Computed values

When Mg2N3Nb (C2/c, no. 15) (in the unit cell of Mg2SbN3) is calculated with r²SCAN, the G_Hill is 72.13 GPa, the VRH-averaged elastic modulus E is 183.7 GPa, the Voigt-Reuss-Hill Poisson ratio ν_VRH is 0.273, the speed of sound (longitudinal, polycrystalline) is 7.589 km/s and the isotropic aggregate V_S is 4.240 km/s.
When AsCa2I (P3m1, no. 156) is calculated with r²SCAN (remark: doubtful), the hole effective mass (harmonic mean over directions) is 1.084 m_e.
When MnC18N5H16O4 (P-1, no. 2) is calculated with r2SCAN+rVV10, the conduction-band effective mass is 2.67 m_e.
When Al2C2CrHf3 (P3m1, no. 156) is calculated with r²SCAN (remark: doubtful: a missing or small moment may come from starting with too little spin, or none), the volume per atom is 15.1 Å3/atom.
We ran optB86b-vdW on Hf4NbS8Te2 (P3m1, no. 156) and found that its electronic DOS in a window of about ±0.4 eV centered on the Fermi energy is 0.318 states/eV per atom.
When AlN4ScY2 (C2/m, no. 12) is calculated with PBE0, the theoretical minimum vertical band gap is 3.017 eV.
We ran HSE06 on CrPt5 (Pm, no. 6) (uniaxial strain ε = +2.4% along [010]) and found that its volume per atom is 15.4 Å3/atom.
When ScGaAl2O6 (P-3m1) (on the lattice of ScInAl2O6) is calculated with HSE06, the theoretical band gap is 4.49 eV.
We ran r²SCAN on Sn7S2SeTe4 (R3m) and found that its mass per unit volume is 5.939 g/cm³, its mean nearest-neighbour (NN) spacing is 2.965 angstrom, its cell length a is 4.348 angstrom and its c-axis lattice parameter is 76.03 angstrom.
We ran HSE06+D3 on PtS3Se3Sn2 (P3m1, no. 156) (under biaxial strain of +1.6% in the (0001) plane) and found that its cell length a is 3.746 angstrom, its c-axis lattice parameter is 17.41 angstrom, its mass per unit volume is 6.008 g/cm³, its mean nearest-neighbour (NN) spacing is 2.564 angstrom, its shortest Se nearest-neighbour distance is 2.492 angstrom and its longest center-to-vertex distance in the Se coordination polyhedron is 2.679 angstrom.
We ran B3LYP on Bi2N2Pb3Sr3 (P-3m1, no. 164) (under 2 GPa pressure) (remark: doubtful) and found that its theoretical band gap is 0.62 eV.
When Cu4Rh (I4/m) is calculated with SevenNet-l3i5 (machine-learned potential), the G_Hill is 42.34 GPa, the VRH-averaged elastic modulus E is 117.2 GPa, the elastic constant C11 is 215.1 GPa, the elastic constant C12 is 139.8 GPa, the elastic constant C13 is 154.7 GPa and the elastic constant C33 is 194.1 GPa.
We ran r²SCAN on Fe2Lu2O3Se2 (I4/mmm, no. 139) and found that its theoretical band gap is 0.00 eV.
We ran r²SCAN on MnP-type nickel monosilicide and found that its electronic DOS in a window of about ±0.2 eV centered on the Fermi energy is 0.264 states/eV per atom.
We ran r²SCAN on Mg2SSe (P-4m2, no. 115) (uniaxial strain ε = -1% along [100]) and found that its strain energy is 0.436 meV per atom and its applied uniaxial stress (σ > 0 for tension) is -0.562 GPa.
When Au3Hf5 (P4/mmm, no. 123) is calculated with PET-MAD-S 1.6 (machine-learned potential), the volume per atom is 20.0 Å3/atom.
We ran optPBE-vdW on TeS2 (P41212) and found that its median energy of optical transitions is 2.871 eV.
When CdO6PtSr3 (C2/c, no. 15) (in the unit cell of Sr3CuPtO6) is calculated with GW (G₀W₀@r2SCAN), the theoretical band gap is 3.80 eV.
We ran PBEsol on FeIr3 (Pm-3m, no. 221) (uniaxial strain ε = +2.25% along [110]) and found that its magnetic moment per atom is 0.00 Bohr magnetons per atom.
When AlO6ScZn3 (R3m, no. 160) (under biaxial strain of -1.5% in the (11-20) plane) is calculated with PBEsol, the volume per atom is 11.0 Å3/atom.
When Al2CoCuIr2Ti2 (P-4m2, no. 115) (magnetic ordering: UUD) is calculated with PBEsol, the mean nearest-neighbour (NN) spacing is 2.588 angstrom.
We ran rev-vdW-DF2 on AlV2 (I4/mmm, no. 139) and found that its electronic DOS in a window of about ±0.2 eV centered on the Fermi energy is 0.923 states/eV per atom and its mean carrier speed at the Fermi energy is 2.772 10⁵ m/s.
When delta-tungsten carbide (uniaxial strain ε = -3% along [11-20]) is calculated with HSE12s, the theoretical band gap is 0.00 eV. As measured, unstrained WC (P-6m2) has a band gap of 0 eV (a metal, no gap).
When Ag5WZn4 (P4/mmm, no. 123) is calculated with r²SCAN, the electronic DOS in a window of about ±0.2 eV centered on the Fermi energy is 0.349 states/eV per atom.
When GaAs3Sb4Se4Te8 (Pm) is calculated with PET-OMAD-S+D3(BJ) (machine-learned potential) (remark: without LO-TO splitting), the top zone-centre optical mode is 203 1/cm.
We ran PBEsol on BaCo4O7 (P63/m, no. 176) (remark: not the ground state) and found that its magnetic moment per atom is 0.43 Bohr magnetons per atom.
When A-type dysprosium oxide (in the unit cell of Pm2O3) is calculated with r²SCAN, the magnetic moment per atom is 2.00 Bohr magnetons per atom.
We ran PBEsol+DMFT on Fe2Mn3Ni2Pt (R3m, no. 160) and found that its maximum PM-phase persistent d-shell moment is 1.341 Bohr magnetons, its max. d-shell μ_inst is 2.457 Bohr magnetons and its quasiparticle mass renormalization is 2.343.
We ran rVV10 on C8H2F4O4 (C2/m) (at 4.5 GPa) and found that its hole effective mass (harmonic mean over directions) is 3.780 m_e.
When WAs2 (tungsten diarsenide) (Cmc21, no. 36) (uniaxial strain ε = -0.5% along [001]) is calculated with PET-MAD-S 1.6 (machine-learned potential), the volume per atom is 17.1 Å3/atom.
We ran BEEF-vdW on SrI2 (strontium iodide) (R-3m, no. 166) and found that its B_0 is 9 GPa.
We ran rVV10 on Br12OsS2 (C2/m, no. 12) and found that its maximum spin magnetic moment on a single atom is 1.217 Bohr magnetons.